| compound | space group | case | method | remark | result |
|---|---|---|---|---|---|
| NbTi₅Si₆ | Immm | Cᵢ× defect, pure-element reservoirs, 24-atom supercell | PBEsol | - | formation energy 1.76 eV |
| MgZnIn4O8 | R3m | Cd substituting for In (4-fold site), 12.5% Cd | r2SCAN | - | lattice constant a 6.360 Å; lattice constant c 15.24 Å; mean distance from the doped site to its 4 nearest neighbours 2.156 Å; change in volume per atom 0.871 % |
| Ru₃Pt₂Ni | Cm | - | PBEsol | - | bulk modulus 302 GPa |
| Si₈C₇Ge | Pmm2 | V(C)× defect (site 5 of 5), 64-atom supercell | HSE06 | - | density of states within about 0.4 eV of the Fermi level 0.074 states/eV per atom |
| CsK₂ScP₂O₈ | P3̄m1 | Cs(K)× defect, pure-element reservoirs, 28-atom supercell | HSE06 | doubtful: it includes the strain energy of another functional's geometry | formation energy 0.72 eV |
| (110)-oriented Ti₄Al₅ surface | I4/mmm | 6.1 Å thick film | PBEsol | - | calculated band gap 0.00 eV |
| cubic Nb₃Sn | - | Ge(Nb) defect, substitution level 1/24 | HSE06 | - | substitution energy -0.11 eV |
| ordered Cd₀.₈Hg₀.₂Te | I4̄m2 | - | Stillinger-Weber (force field) | - | volume 33.9 Å³/atom |
| Sc₆Ru₅Sn | C2/m | Lu(Sc) defect (9-fold site), substitution level 1/12 | HSE06 | - | substitution energy 0.52 eV |
| WInO₄ | Cmmm | - | r2SCAN | - | density of states within about 0.4 eV of the Fermi level 0.219 states/eV per atom |
| Ba2GaSnAs | P21/m | (010) surface, 9.2 Å film | PBEsol | - | calculated band gap 0.00 eV |
| Sc₅PS₄ | Immm | V(S)× defect (site 2 of 2), pure-element reservoirs, 30-atom supercell | PBEsol | - | formation energy 3.95 eV |
| linzhiite (FeSi₂) | - | - | HSE06 | - | density of states within about 0.4 eV of the Fermi level 0.284 states/eV per atom |
| Ta3Mo | Pmma | - | SCAN+rVV10 | doubtful: it includes the strain energy of another functional's geometry | formation energy -0.10 eV/atom |
| (010)-oriented Be₂Zn₃SSe₄ surface | Cm | 5.7 Å thick film | r2SCAN | - | ionization energy 6.13 eV |
| LaFeSn3 | I4mm | (100) surface, 9.3 Å film | PET-OMat-S (machine-learned potential) | - | surface energy 0.75 J/m2 |
| (001)-oriented GaAl₂PAs₂ surface | Immm | 5.7 Å thick film | r2SCAN | - | work function 4.82 eV |
| NiCu₁₅ | P6̄m2 | V(Cu)× defect (site 2 of 5), 48-atom supercell, Cu-rich conditions | BEEF-vdW | doubtful: it includes the strain energy of another functional's geometry | formation energy 0.77 eV |
| Sn₄Si₄C₅Ge₃ | P1 | Fe(Si) defect (site 2 of 4), substitution level 1/8 | MACE-MPA-0 (machine-learned potential) | - | substitution energy 0.87 eV |
| CoCuIn | Cmcm | Au(Co) defect, substitution level 1/8 | HSE06 | - | density of states within about 0.4 eV of the Fermi level 0.261 states/eV per atom; spin polarisation near the Fermi level -2.80 %; net spin moment of the cell 1.698 μB; largest spin moment on one atom 1.984 μB |
| Zr3Au | P4/mmm | (110) surface, 9.0 Å film | r2SCAN | - | work function 3.85 eV |
| CsB₃H₈ | Cmcm | V(H)× defect (site 2 of 3), 72-atom supercell | r2SCAN | - | net spin moment of the cell 1 μB; largest spin moment on one atom 0.102 μB |
| Sr₃SbO₆ | R3̄ | Y(Sr) defect (site 1 of 2), substitution level 1/12 | TM | doubtful: it includes the strain energy of another functional's geometry | substitution energy -4.67 eV |
| Mg₃Sc₃CuGe₂ | P31m | Ga(Ge) defect, substitution level 1/6 | PBEsol | - | substitution energy 0.58 eV |